[GLLB-SC] Sr₂Ca₄SeTe₅ (C2/m): calculated VBM–CBM gap = 3.27 eV
[GGA-PBEsol] Ti₂CrRh (P4/mmm), neutral Ti vacancy, calculated in a cell of 32 atoms: mean density of states in a window of roughly ±0.4 eV centred on EF = 0.926 states/eV per atom, spin polarisation near the Fermi level = -12.52 %, total magnetization of the cell = 5.389 Bohr magnetons, maximum site-projected spin moment = 1.127 Bohr magnetons
[GGA-PBEsol] Y2ZnMnO6 (C2/m), Fe substituting for Mn, 1 in 4: substitution energy E_sub = 1.82 eV
[r2SCAN+SOC] Zr₃TiN₄ (Cmmm), neutral N vacancy (next to 2 Ti and 4 Zr), 32-atom cell, chemical potentials of the pure elements: defect formation enthalpy ΔHf = 3.20 eV
[HSE06@PBE] KCNS, (010) film, about 13 Å thick, with Se for the outermost S: electron affinity (EA) = 1.40 eV
[r²SCAN] TaNiGa (F4̄3m), neutral Ta on the Ga site, 24-atom cell, chemical potentials of the pure elements: defect formation enthalpy ΔHf = 3.85 eV
[r²SCAN] Ru₂CoNi₂Al₅ (P4/mmm), Ir-for-Ru substitution, 1-in-8 replacement (remark: doubtful): substitution energy E_sub = -0.83 eV
[PET-MAD-S 1.6 (machine-learned potential)] ScAl₂Si (I4̄m2): bulk modulus = 90 GPa
[HSE] Ca₂AgZn₄Ge₃ (P4̄m2), neutral Ca vacancy, 30-atom cell, chemical potentials of the pure elements (remark: doubtful: it includes the strain energy of another functional's geometry): defect formation enthalpy ΔHf = 2.83 eV
[HSE] LaPtInGa₂ (P4/nmm), neutral Pt on the La site, 30-atom cell, chemical potentials of the pure elements (remark: doubtful: it includes the strain energy of another functional's geometry): defect formation enthalpy ΔHf = 3.95 eV
[SCAN+rVV10] mcbirneyite (copper(II) orthovanadate): maximum site-projected spin moment = 0.691 Bohr magnetons
[r²SCAN] CsCrTe₂ (R3̄m), (112̄0) slab, thickness t = 8.3 Å: electron affinity (EA) = 3.29 eV
[GGA-PBEsol] La₃Pd (Cmcm), (110) slab, thickness t = 7.3 Å: E_vac − EF = 2.93 eV
[r²SCAN] Hg₃S₂F₂ (I2₁3), O-for-F substitution, with 25% oxygen (remark: doubtful): doped-site bond distance d_avg, averaged over the 3 nearest neighbours = 2.333 Å
[sX-LDA] CsMgI3 (P63/mmc), (10-10) surface, 21.1 Å film: calculated min. direct gap = 3.848 eV [experimental value: bulk CsMgI3 (CsNiCl3 type, P63/mmc): band gap = 4.8 eV (approximate value)]
[GGA-PBEsol] BaSrCa₂Zn₄Sn₄ (C2/m): calculated VBM–CBM gap = 0.00 eV